aqueous conversion of [MoO2(OH)2(H2O)] (trigonal bipyramidal, singlet) to [MoO2(OH)2(H2O)2] (octahedral, singlet), reaction balanced with liquid water | ωB97M-V/SMD//B3LYP-D4 with 12 explicit outer waters and a learned potential's vibrations (remark: not checked against measurements; unsure by about 10 kJ/mol) | standard Gibbs free energy change at 25 °C 9.0 kJ/mol
otherwise clean Si(001)-2×1, reaction Cl* + H* → HCl(g) (recombinative desorption) at the two atoms of one dimer (Si-Cl and Sn-H), 2.36 nm² cell | transition-state theory on HSE06-D3(BJ)//r2SCAN+rVV10 (remark: r2SCAN+rVV10 missed its lab check on barriers; the products lie above the transition state) | lg(k/s⁻¹) at 400 °C -0.4 | lg(k/s⁻¹) at 600 °C 2.7 | lg(k/s⁻¹) at 800 °C 4.7 | lg(k/s⁻¹) at 1000 °C 6.0
gaseous Rh(OAc)⁺, cation of: (acetato)rhodium | ωB97M-V//ωB97X-D3(BJ) | 2S+1 (ground state) 2
non-crystalline InGaZnO4 with 6.9 surface OH per nm², reaction O-H* + In(acac)3 → O-In(acac)2* + Hacac (first ligand exchange), 1.16 nm² supercell | HSE06-D3(BJ)//r2SCAN+rVV10 (remark: r2SCAN+rVV10 missed its lab check on barriers; one patch of a glass that a learned potential made) | energetic span of the reaction path, desorption included (largest rise from any state to a later one) 0.74 eV
BuOH adsorbed on bare monoclinic WO3(001), molecularly adsorbed at 0.92 per nm² | rev-vdW-DF2//r2SCAN+rVV10 | energy of adsorption, negative when adsorption is favorable -1.33 eV
monoclinic hafnia (space group P21/c), V_O-F_O complex, charge 0, spin 1/2, on the O site with 4 Hf at a mean 2.20 Å and the O site with 3 Hf at a mean 2.08 Å, about C1 symmetry, nucleus: Hf with 5 O at 2.09 to 2.22 Å and 1 F at 2.21 Å, with the most spin | DFT-HSE06 (remark: hardly checked against measurements for such a metal; the orbital term is left out, and may be large; the isotropic part lacks core polarization) | isotropic hyperfine coupling constant of ¹⁷⁷Hf -13.2 MHz | axial hyperfine constant b of hafnium-177 with A∥ = a + 2b 8.25 MHz
an interstitial O2 molecule in amorphous In-Ga-Zn oxide (In:Ga:Zn = 2:1:3), Fermi level at the conduction band minimum, against O2 gas | HISS (remark: a learned potential made the glass; not checked against measurements, and a related check on crystals missed; without dispersion) | standard deviation of the energy of formation at charge 0 across sites neighbouring voids 0.57 eV | standard deviation of the energy of formation at charge -1 across sites neighbouring voids 0.40 eV | standard deviation of the energy of formation at charge -2 across sites neighbouring voids 0.37 eV
TiAl3-type NbGa3, r2SCAN-relaxed structure | DFT-PBEsol | product of bulk resistivity and electron mean free path for current along a, with constant mean free path 52.3 ×10⁻¹⁶ Ω m² | product of bulk resistivity and electron mean free path for current along c, with constant mean free path 36.6 ×10⁻¹⁶ Ω m² | ρλ (constant λ, from direction-averaged σ) 45.7 ×10⁻¹⁶ Ω m²
Al(N(CH3)2)Cl adsorbed on Al/Ni-terminated NiAl(110) | RPBE//rev-vdW-DF2 (remark: the same calculation in rev-vdW-DF2 missed its lab check) | ΔEf (vs. Al(s), CH4(g), NH3(g), HCl(g), H2(g)) 0.06 eV
(0001)-oriented wurtzite AlN between shorted (110)-oriented molybdenum electrodes, single-domain slab with 10 cation planes, bcc molybdenum strained to fit it, atomically abrupt interfaces | TASK on r2SCAN+rVV10 geometries (remark: the same calculation in HSE06 missed its lab check) | electron barrier Φe at the interface with negative bound polarization charge 3.02 eV | electron Schottky barrier height with polarization pointing toward the interface 3.71 eV | EF − EV at the interface that the polarisation points away from 3.00 eV | EF − EV at the interface that the polarisation points towards 2.31 eV
β-silicon nitride, point defect Au_Si, most stable geometry for each charge state | DD-r2SCAN (remark: not checked against measurements) | (−3/−2) triple acceptor level above the valence band 3.98 eV | pressure coefficient of the (-2/-3) charge transition level with respect to the valence band edge -2 meV/GPa | pressure coefficient of the depth of the (-2/-3) charge transition level below the conduction band edge 16 meV/GPa
overlayer of CN on Si-terminated NbSi2(10-12), supercell area of 1.53 nm² | r2SCAN+rVV10//rev-vdW-DF2 (remark: not checked against measurements; the surface itself rearranges; lies above a mixture of thinner and denser layers in rev-vdW-DF2) | average formation energy per adsorbate at a coverage of 11.1 nm⁻², relative to gas-phase CH4, NH3 and H2 2.78 eV